{"formula": "clean TiN(100) vs. a-SiO2 with 4.1 OH/nm²", "case": "initial uptake of RuO4 after the inhibitor thiophene (100 Pa; a full layer wherever it stays), precursor at 10 Pa", "xc": "transition-state theory on rev-vdW-DF2//r2SCAN+rVV10 (no better than guessing on published processes)", "remark": "this method missed its lab check on sticking probabilities; first steps on ideal surfaces, not a film's selectivity; one patch of a glass that a learned potential made; the limits are for a further step that takes 1 s or no time; the slab has a lower form; this approach missed its lab check on selectivity", "lower limit of log10 of the uptake rate on TiN(100) over that on SiO2 at 150 °C": 12.2, "lower limit of log10 of the uptake rate on TiN(100) over that on SiO2 at 250 °C": 10.7, "lower limit of log10 of the uptake rate on TiN(100) over that on SiO2 at 350 °C": 9.6, "log10 of the TiN(100)/SiO2 uptake rate ratio, upper limit, at 150 °C": 24.7, "log10 of the TiN(100)/SiO2 uptake rate ratio, upper limit, at 250 °C": 23.1, "log10 of the TiN(100)/SiO2 uptake rate ratio, upper limit, at 350 °C": 21.9}